DFT results

We ran rev-vdW-DF2 on the (110) facet of Zn3SO2 in Cmc21 (film thickness 15.3 Å) and found that its E_vac − E_CBM is 4.94 eV.
When a sheet of Hf2TiS3Se3 in Cm (2 layers) is calculated with r²SCAN+D3(BJ), the E_vac − E_CBM is 5.44 eV.
We ran TPSS on the (010) facet of In3PAsSb in Imm2 (film thickness 4.4 Å) and found that its E_vac − E_CBM is 3.66 eV.
We ran PBE on the (11-20) facet of CdLi4P2 in R-3m (film thickness 8.7 Å) and found that its E_vac − E_CBM is 3.18 eV.
When the (110) surface of zinc-blende HgSe in F-43m (11.1 Å film) is calculated with PBEsol, the E_vac − E_CBM is 5.07 eV.
When the (110) facet of sinoite (disilicon dinitride oxide) (film thickness 14.1 Å) is calculated with PBE, the E_vac − E_CBM is 2.85 eV.
We ran r²SCAN+rVV10 on the (11-20) surface of InGaZnO4 in R3m (6.7 Å film) and found that its E_vac − E_CBM is 4.44 eV.
We ran HSE06@PBE on the (11-20) facet of HgCdS2 in R3m (film thickness 4.1 Å) and found that its E_vac − E_CBM is 3.83 eV.